compound  system  functional  remark  result
free-standing (011) slab of polar orthorhombic (Pca21) ZrO₂ with 8 cation layers  polar axis [001], 3 added O (peroxo) per side per 38 Å² cell  one-shot HSE06 on r2SCAN+rVV10 orbitals and geometries  this method missed its lab check; the k-mesh can miss a band edge  ionisation energy (from the bulk band edge, polarization's positive face) 8.70 eV; ionisation energy (from the bulk band edge, polarization's negative face) 9.52 eV
free-standing (011) slab of polar orthorhombic (Pca21) Hf₀.₅Zr₀.₅O₂ with 8 cation layers  P along c, Hf and Zr ordered on alternate planes, F substituted for 2 O per 37 Å² on each face, 2 F per O removed  r2SCAN+rVV10  the same calculation in HSE06 missed its lab check; the k-mesh can miss a band edge  ionisation energy (from the bulk band edge, polarization's positive face) 8.81 eV; ionisation energy (from the bulk band edge, polarization's negative face) 10.48 eV
isolated slab with 6 metal-atom layers built from bulk P21/c HfO₂ in the (001) orientation  2 H₂O(ads) per side per cell, cell area 26 Å²  r2SCAN+rVV10  the same calculation in HSE06 missed its lab check; sensitive to the arrangement of H; the k-mesh can miss a band edge  ionisation energy (from the bulk band edge, mean of both faces) 6.28 eV